Simulation summary

Compound  Method  Remark  Result
Cr on W's site in free-standing monolayer 2H-WS2  r2SCAN+rVV10  a lower bound, as the guest's own compounds aren't counted; not checked against measurements  E^f(q = 0) at the W-rich limit, Cr chemical potential set by bulk bcc Cr 0.88 eV; E^f(q = 0) at the S-rich limit, Cr chemical potential set by bulk bcc Cr -1.67 eV
Mg on Sn's site in free-standing monolayer 1T-SnS2  r2SCAN+rVV10  a lower bound, as the guest's own compounds aren't counted; not checked against measurements  neutral-state formation energy at Sn-rich chemical potentials, with hexagonal close-packed magnesium as the Mg source 0.01 eV; neutral-state formation energy at S-rich chemical potentials, with hexagonal close-packed magnesium as the Mg source -1.37 eV
vacancy of B beside an adatom of H in free-standing monolayer h-BN  DFT-HSE06  a lower bound, as the guest's own compounds aren't counted; not checked against measurements  defect formation energy in the neutral charge state, B-rich limit, H2 gas as the H reservoir 7.63 eV; defect formation energy in the neutral charge state, N-rich limit, H2 gas as the H reservoir 4.96 eV
C on S's site beside C on S's site in the same plane in free-standing monolayer 2H-MoS2  rev-vdW-DF2  not checked against measurements  formation energy when neutral (from graphite and α-S) 7.43 eV
Pd interstitial inside the layer of free-standing monolayer 2H-WSe2  DFT-HSE06  the same atoms are lower as another defect; a hybrid suits the metal reservoir poorly; not checked against measurements  formation energy of the neutral defect relative to bulk fcc Pd 5.33 eV
a vacancy of Se in free-standing monolayer 1T-ZrSe2  DFT-HSE06  depends on the cell's size; not checked against measurements  charge-neutral formation energy relative to the elemental solid of Se 2.89 eV; neutral-state formation energy at the Zr-rich chemical potential limit 0.54 eV; neutral-state formation energy at the Se-rich chemical potential limit 2.89 eV
Br on S's site in free-standing monolayer 1T-HfS2  DFT-HSE06  depends on the cell's size; not checked against measurements  neutral formation energy referenced to solid Br and α-S 0.61 eV
Ir on Pt's site beside a vacancy of Se in free-standing monolayer 1T-PtSe2  r2SCAN+rVV10  depends on the cell's size; not checked against measurements  formation energy when neutral (from fcc Ir, fcc Pt and solid Se) 2.68 eV
vacancy of Mo beside an adatom of H in free-standing monolayer 2H-MoSe2  r2SCAN+rVV10  a lower bound, as the guest's own compounds aren't counted; not checked against measurements  defect formation energy in the neutral charge state, Mo-rich limit, H2 gas as the H reservoir 5.78 eV; defect formation energy in the neutral charge state, Se-rich limit, H2 gas as the H reservoir 3.74 eV
OH on Se's site in free-standing monolayer InSe  r2SCAN+rVV10  a lower bound, as the guest's own compounds aren't counted; not checked against measurements  formation energy of the neutral defect under In-rich conditions, with O from O2 gas and H from H2 gas -1.80 eV; formation energy of the neutral defect under Se-rich conditions, with O from O2 gas and H from H2 gas -0.60 eV
substitutional Rh on the Pd site in a freestanding pentagonal PdS2 monolayer  DFT-HSE06  a hybrid suits the metal reservoir poorly; not checked against measurements  formation energy when neutral (from fcc Rh and fcc Pd) 0.35 eV
single Se vacancy in a freestanding 1T-HfSe2 monolayer  rev-vdW-DF2  depends on the cell's size; not checked against measurements  charge-neutral formation energy relative to the elemental solid of Se 2.71 eV; neutral-state formation energy at the Hf-rich chemical potential limit 0.80 eV; neutral-state formation energy at the Se-rich chemical potential limit 2.71 eV
O2 on Se's site in free-standing monolayer GaSe  r2SCAN+rVV10  a lower bound, as the guest's own compounds aren't counted; not checked against measurements  defect formation energy in the neutral charge state, Ga-rich limit, O2 gas as the O reservoir -5.24 eV; defect formation energy in the neutral charge state, Se-rich limit, O2 gas as the O reservoir -3.98 eV
indium atom replacing molybdenum in a free-standing 2H-MoTe2 monolayer  r2SCAN+rVV10  a lower bound, as the guest's own compounds aren't counted; not checked against measurements  ΔHf(q = 0), Mo-rich, In referenced to its elemental solid 2.88 eV; ΔHf(q = 0), Te-rich, In referenced to its elemental solid 2.22 eV
Pt interstitial inside the layer of free-standing monolayer 1T-PtS2  DFT-HSE06  the same atoms are lower as another defect; a hybrid suits the metal reservoir poorly; not checked against measurements  formation energy of the neutral defect relative to bulk fcc Pt 2.81 eV; neutral-state formation energy at the Pt-rich chemical potential limit 2.81 eV; neutral-state formation energy at the S-rich chemical potential limit 4.24 eV
Mo on S's site in free-standing monolayer MoSSe (Janus 2H)  DFT-HSE06  not checked against measurements  defect formation energy (DFE) at q = 0 vs. Mo(bcc) and S(α) 5.14 eV
an adatom of Ni on free-standing monolayer phosphorene  rev-vdW-DF2  not checked against measurements  formation energy of the neutral defect relative to bulk fcc Ni 0.74 eV
F_ads on free-standing monolayer puckered SnS  DFT-HSE06  not checked against measurements  neutral defect formation energy referenced to F2 gas -2.14 eV
interstitial N inside the layer in free-standing monolayer 1T-SnSe2  rev-vdW-DF2  the same atoms are lower as another defect; not checked against measurements  neutral defect formation energy referenced to N2 gas 2.07 eV
N_Zr in freestanding 1L ZrNCl (β phase)  rev-vdW-DF2  not checked against measurements  formation energy when neutral (from N2 gas and hcp Zr) 10.25 eV